Relaxed structures from a DFT study of a free-standing (100) film of 6 cation layers cut from θ (C2/m) Al2O3; indexed on a 11.8 × 2.9 × 5.6 Å cell, 2×1 cell, with 1 × (O replaced by 2 Cl) on each face per 33 Å² cell

They can include metastable forms, forms that only their symmetry keeps from distorting, and reference structures, such as a clean host or a free molecule. Many lattices were held, and may come from another functional. Learned potentials proposed many of the starting structures, and made any amorphous part.

A film (24 Al, 4 Cl and 34 O atoms), relaxed in r2SCAN+rVV10:
62
Lattice="5.8074 0 0 0 5.6099 0 0 0 34.1" pbc="T T F"
Cl 3.065 3.06 7.006
Cl 1.339 0.962 8.657
Al 3.063 2.875 9.149
O 4.369 1.569 9.403
O 1.432 3.69 9.507
O 4.429 4.077 9.465
Al 5.687 2.792 9.665
Al 4.363 0.03 10.255
Al 1.451 5.207 10.375
O 0.003 5.539 11.278
O 2.907 5.535 11.253
O 0.004 2.614 11.447
O 2.909 2.635 11.375
Al 1.491 2.65 12.374
Al 4.324 2.68 12.382
O 1.456 4.232 13.149
Al 2.911 5.407 13.141
O 4.357 4.233 13.194
Al 5.806 5.405 13.15
O 1.458 1.136 13.325
O 4.354 1.143 13.317
O 0.004 5.572 15.072
O 2.903 5.574 15.073
Al 1.454 1.315 15.244
Al 4.356 1.318 15.242
O 0.002 2.495 15.203
O 2.904 2.498 15.199
Al 0 4.048 16.013
Al 2.905 4.05 16.012
O 1.453 4.1 16.994
O 4.356 4.1 16.993
O 1.452 1.195 17.103
O 4.355 1.195 17.102
Al 0 1.247 18.083
Al 2.903 1.245 18.084
O 2.904 2.797 18.897
O 5.806 2.8 18.893
Al 1.452 3.977 18.854
Al 4.354 3.98 18.853
O 2.904 5.331 19.023
O 5.804 5.332 19.024
O 1.454 4.152 20.779
O 4.35 4.159 20.772
O 1.45 1.062 20.902
O 4.352 1.062 20.948
Al 0.002 5.5 20.946
Al 2.896 5.498 20.956
Al 1.483 2.615 21.714
Al 4.317 2.645 21.723
O 5.804 2.68 22.649
O 2.898 2.659 22.721
O 2.899 5.369 22.844
O 5.805 5.366 22.819
Al 4.356 0.088 23.721
Al 1.445 5.263 23.843
Al 0.122 2.501 24.431
O 1.379 1.216 24.635
O 4.376 1.604 24.589
O 1.439 3.725 24.696
Al 2.745 2.418 24.952
Cl 4.467 4.333 25.439
Cl 2.749 2.23 27.094

A film (24 Al, 4 Cl and 34 O atoms), relaxed in r2SCAN+rVV10:
62
Lattice="5.8074 0 0 0 5.6099 0 0 0 34.1" pbc="T T F"
Cl 5.655 3.097 6.977
Cl 1.543 0.976 8.642
Al 5.637 2.895 9.117
O 4.329 1.59 9.378
O 4.271 4.097 9.44
O 1.459 3.706 9.492
Al 3.014 2.813 9.651
Al 4.335 0.051 10.234
Al 1.437 5.222 10.362
O 5.787 5.552 11.237
O 2.888 5.555 11.26
O 2.888 2.63 11.432
O 5.788 2.65 11.364
Al 1.4 2.663 12.359
Al 4.374 2.695 12.371
O 1.434 4.248 13.132
Al 2.892 5.42 13.136
Al 5.785 5.422 13.126
O 4.339 4.248 13.181
O 1.433 1.15 13.312
O 4.342 1.157 13.306
O 2.885 5.584 15.062
O 5.794 5.585 15.061
Al 1.436 1.326 15.234
Al 4.341 1.329 15.232
O 2.887 2.506 15.194
O 5.793 2.509 15.189
Al 2.889 4.059 16.004
Al 5.792 4.062 16.002
O 1.436 4.109 16.985
O 4.341 4.109 16.984
O 1.435 1.205 17.096
O 4.341 1.206 17.095
Al 2.888 1.257 18.075
Al 5.792 1.254 18.08
Al 1.437 3.988 18.846
Al 4.341 3.988 18.844
O 2.889 2.81 18.887
O 5.792 2.808 18.893
O 2.891 5.336 19.011
O 5.791 5.333 19.013
O 1.439 4.166 20.786
O 4.341 4.173 20.777
O 1.436 1.072 20.861
O 4.344 1.081 20.895
Al 2.892 5.522 20.931
Al 5.791 5.517 20.941
Al 1.405 2.609 21.694
Al 4.379 2.64 21.705
O 2.884 2.645 22.639
O 5.802 2.673 22.698
O 2.882 5.447 22.815
O 5.797 5.457 22.837
Al 1.437 5.157 23.739
Al 4.337 5.597 23.824
Al 3.018 2.772 24.424
O 1.46 3.651 24.631
O 4.338 1.542 24.654
O 4.275 4.054 24.663
Al 5.634 2.847 24.982
Cl 1.561 0.925 25.437
Cl 5.608 2.978 27.123

A film (24 Al, 4 Cl and 34 O atoms), relaxed in r2SCAN+rVV10:
62
Lattice="5.8074 0 0 0 5.6099 0 0 0 34.2" pbc="T T F"
Cl 0.189 2.337 7.016
Cl 4.23 4.388 8.704
Al 0.16 2.465 9.157
O 1.519 1.259 9.478
O 4.335 1.662 9.511
O 1.455 3.771 9.486
Al 2.775 2.541 9.718
Al 1.456 5.325 10.317
Al 4.356 0.156 10.402
O 2.912 5.473 11.326
O 5.803 5.464 11.304
O 5.8 2.638 11.446
O 2.91 2.666 11.503
Al 1.415 2.67 12.438
Al 4.39 2.702 12.449
O 1.45 4.23 13.248
Al 0.003 5.403 13.2
Al 2.902 5.399 13.21
O 4.358 4.238 13.281
O 1.453 1.136 13.364
O 4.355 1.144 13.355
O 0.003 5.586 15.129
O 2.903 5.583 15.131
O 0.002 2.501 15.246
Al 1.453 1.32 15.298
Al 4.357 1.32 15.296
O 2.905 2.498 15.253
Al 0.001 4.055 16.059
Al 2.905 4.052 16.063
O 1.452 4.102 17.043
O 4.358 4.102 17.042
O 1.452 1.202 17.159
O 4.358 1.202 17.158
Al 0.002 1.249 18.142
Al 2.905 1.252 18.138
O 2.906 2.806 18.948
Al 1.453 3.983 18.905
Al 4.358 3.984 18.903
O 0.001 2.803 18.954
O 0 5.327 19.072
O 2.907 5.331 19.07
O 1.455 4.161 20.846
O 4.357 4.169 20.836
O 1.452 1.067 20.92
O 4.36 1.075 20.952
Al 0 5.512 21.001
Al 2.908 5.516 20.99
Al 1.42 2.604 21.752
Al 4.395 2.634 21.762
O 2.9 2.639 22.698
O 0.01 2.667 22.755
O 2.899 5.442 22.874
O 0.007 5.451 22.896
Al 1.454 5.151 23.798
Al 4.354 5.591 23.884
Al 3.035 2.765 24.482
O 4.355 1.535 24.715
O 1.475 3.644 24.689
O 4.291 4.047 24.722
Al 5.65 2.841 25.043
Cl 1.578 0.918 25.496
Cl 5.624 2.972 27.184
